Ni3Pt2Co3Fe8 (Amm2), +0.8% biaxial strain in the (100) plane / DFT (r2SCAN) / net magnetization: 1.93 μB/atom